First-principles data

rev-vdW-DF2 predicts that Pt3PdS8 (R-3m) has an electron effective mass m* of 0.35 m_e.
DFT-PBEsol predicts that the neutral N vacancy in Ba3 N3 Ru1 (P6$_3$/m, No. 176) (28-atom supercell, referenced to the pure elements) has a ΔE$_f$ of 1.66 eV.
DFT (LDA) gives a Se substitutional on S in rock-salt scandium monosulfide (Fm-3m, No. 225) (with 12.5% selenium) an electronic density of states near the Fermi level (within about 0.4 eV) of 0.485 states/eV per atom.
DFT-r2SCAN predicts that a (11-20) slab of Ge1 La2 Ni3 (P-6m2, No. 187) (8.2 Å thick film) has a mean nearest-neighbor separation of 2.526 Å, a geometric slab thickness excluding atomic radii of 6.496 Å and a minimum nearest-neighbour distance of 2.262 Å.
DFT-r2SCAN gives a (0001) slab of B1 Pt4 (R-3m, No. 166) (21.0 Å thick film) a specific surface energy of 1.36 J/m2.
DFT (LDA) predicts that Bi4 Ca1 Ti3 (Fmmm, No. 69) has an electronic density of states near the Fermi level (within about 0.4 eV) of 0.571 states/eV per atom.
optPBE-vdW predicts that Bi1 Cl6 Cs1 Pb1 (P312, No. 149) has a calculated energy band gap of 3.49 eV.
DFT-HSE06 gives a (110) slab of Pt1 Ta5 W4 (P4/mmm, No. 123) (6.9 Å thick film) a calculated energy band gap of 0.00 eV.
DFT-HSE06 predicts that a (10-10) slab of Gd1 La2 O3 (P-3m1, No. 164) (9.2 Å thick film) has a magnetization M of 1.22 Bohr magnetons per atom.
mBEEF gives Zn substituting for Cu in NbPtCu4 (F-43m) (1 in 16) an electronic density of states near the Fermi level (within about 0.4 eV) of 0.441 states/eV per atom.
r2SCAN+rVV10 gives Co substituting for Se (site 1 of 3) in HfSe3 (P21/m) (1 in 24) a unit-cell parameter a of 5.288 Å, a lattice parameter b of 3.723 Å, a lattice parameter c of 9.483 Å, an average distance from the impurity site to its closest neighbour of 2.352 Å and a change in average atomic volume of -1.856 %.
r2SCAN+SOC predicts that a Nb substitutional on Ta in Ge2 Hf1 Ta2 Zr1 (I4mm, No. 107) (1 in every 10 substituted) has an electronic density of states near the Fermi level (within about 0.4 eV) of 0.454 states/eV per atom.
DFT-PBEsol predicts that Ga1 Sc1 Y1 (Pnma, No. 62) has an enthalpy of formation of -0.51 eV/atom.
DFT-HSE06 predicts that a (010) slab of β-rubidium silanide (13.4 Å thick film) has a calculated minimum direct band gap of 3.157 eV.
DFT-PBEsol predicts that a (100) slab of Ca1 Mn2 N1 P1 (Cmcm, No. 63) (7.1 Å thick film) has a magnetization M of 0.62 Bohr magnetons per atom.
DFT-r2SCAN gives a neutral Se vacancy in Cd2HgSeTe2 (C2) (24-atom cell, from the pure elements) a ΔE$_f$ of 2.06 eV.